DFT results

Calculations on CoPt7 (Fm-3m) with DFT (r2SCAN) yield a scattering efficiency of the strongest Raman line of 0 ×10⁻⁹ per cm per sr and a total Raman scattering efficiency S of 0 ×10⁻⁹ per cm per sr.
Calculations on Ni7Si (Fm-3m) with DFT (r2SCAN) yield a scattering efficiency of the strongest Raman line of 0 ×10⁻⁹ per cm per sr and a total Raman scattering efficiency S of 0 ×10⁻⁹ per cm per sr.
With DFT (r2SCAN), we obtain for YbRh (Pm-3m) a scattering efficiency of the strongest Raman line of 0 ×10⁻⁹ per cm per sr and a total Raman scattering efficiency S of 0 ×10⁻⁹ per cm per sr.
Calculations on BaZn (Pm-3m) with DFT (r2SCAN) yield a scattering efficiency of the strongest Raman line of 0 ×10⁻⁹ per cm per sr and a total Raman scattering efficiency S of 0 ×10⁻⁹ per cm per sr.
With DFT (r2SCAN), we obtain for Sc3GaO (Pm-3m) a scattering efficiency of the strongest Raman line of 0 ×10⁻⁹ per cm per sr and a total Raman scattering efficiency S of 0 ×10⁻⁹ per cm per sr.
Calculations on ScRh3C (Pm-3m) with DFT (r2SCAN) yield a scattering efficiency of the strongest Raman line of 0 ×10⁻⁹ per cm per sr and a total Raman scattering efficiency S of 0 ×10⁻⁹ per cm per sr.
With DFT (r2SCAN), we obtain for rock-salt YSe a scattering efficiency of the strongest Raman line of 0 ×10⁻⁹ per cm per sr and a total Raman scattering efficiency S of 0 ×10⁻⁹ per cm per sr.
Calculations on TiTa3C4 (Pm-3m) with DFT (r2SCAN) yield a scattering efficiency of the strongest Raman line of 0 ×10⁻⁹ per cm per sr and a total Raman scattering efficiency S of 0 ×10⁻⁹ per cm per sr.
Calculations on rock-salt ZnO with DFT (r2SCAN) yield a scattering efficiency of the strongest Raman line of 0 ×10⁻⁹ per cm per sr, a total Raman scattering efficiency S of 0 ×10⁻⁹ per cm per sr and an average ion-clamped dielectric constant of 4.76. As measured, ZnO (P63mc) has an electronic permittivity of 3.72.
With DFT (r2SCAN), we obtain for RhZn (Pm-3m) a scattering efficiency of the strongest Raman line of 0 ×10⁻⁹ per cm per sr and a total Raman scattering efficiency S of 0 ×10⁻⁹ per cm per sr.
With DFT (r2SCAN), we obtain for MgHf3N4 (Pm-3m) a scattering efficiency of the strongest Raman line of 0 ×10⁻⁹ per cm per sr and a total Raman scattering efficiency S of 0 ×10⁻⁹ per cm per sr.
With DFT (r2SCAN), we obtain for YHg (Pm-3m) a scattering efficiency of the strongest Raman line of 0 ×10⁻⁹ per cm per sr and a total Raman scattering efficiency S of 0 ×10⁻⁹ per cm per sr.
Calculations on Fe5Co3 (Im-3m) with DFT (r2SCAN) yield a scattering efficiency of the strongest Raman line of 0 ×10⁻⁹ per cm per sr and a total Raman scattering efficiency S of 0 ×10⁻⁹ per cm per sr.
Calculations on YbPdH3 (Pm-3m) with DFT (r2SCAN) yield a scattering efficiency of the strongest Raman line of 0 ×10⁻⁹ per cm per sr and a total Raman scattering efficiency S of 0 ×10⁻⁹ per cm per sr.
With DFT (r2SCAN), we obtain for anti-ReO3 Cu3N a scattering efficiency of the strongest Raman line of 0 ×10⁻⁹ per cm per sr, a total Raman scattering efficiency S of 0 ×10⁻⁹ per cm per sr and an average ion-clamped dielectric constant of 12.54.
Calculations on TiVN2 (P4/mmm) with DFT (r2SCAN) yield a scattering efficiency of the strongest Raman line of 0 ×10⁻⁹ per cm per sr and a total Raman scattering efficiency S of 0 ×10⁻⁹ per cm per sr.
Calculations on W3Mo (P4/mmm) with DFT (r2SCAN) yield a scattering efficiency of the strongest Raman line of 0 ×10⁻⁹ per cm per sr and a total Raman scattering efficiency S of 0 ×10⁻⁹ per cm per sr.
With DFT (r2SCAN), we obtain for L12 NbZn3 a scattering efficiency of the strongest Raman line of 0 ×10⁻⁹ per cm per sr and a total Raman scattering efficiency S of 0 ×10⁻⁹ per cm per sr.
Calculations on NaCl-type CdTe with r²SCAN+rVV10 yield a scattering efficiency of the strongest Raman line of 0 ×10⁻⁹ per cm per sr and a total Raman scattering efficiency S of 0 ×10⁻⁹ per cm per sr.
Calculations on Cu3Au-type TiIr3 with DFT (r2SCAN) yield a scattering efficiency of the strongest Raman line of 0 ×10⁻⁹ per cm per sr and a total Raman scattering efficiency S of 0 ×10⁻⁹ per cm per sr.
With DFT (r2SCAN), we obtain for B2 YMg a scattering efficiency of the strongest Raman line of 0 ×10⁻⁹ per cm per sr and a total Raman scattering efficiency S of 0 ×10⁻⁹ per cm per sr.
Calculations on B2 ScAg (Pm-3m) with DFT (r2SCAN) yield a scattering efficiency of the strongest Raman line of 0 ×10⁻⁹ per cm per sr and a total Raman scattering efficiency S of 0 ×10⁻⁹ per cm per sr.
Calculations on CsCl-type LaHg with DFT (r2SCAN) yield a scattering efficiency of the strongest Raman line of 0 ×10⁻⁹ per cm per sr and a total Raman scattering efficiency S of 0 ×10⁻⁹ per cm per sr.
With DFT (r2SCAN), we obtain for L11 PtCu (R-3m) a scattering efficiency of the strongest Raman line of 0 ×10⁻⁹ per cm per sr and a total Raman scattering efficiency S of 0 ×10⁻⁹ per cm per sr.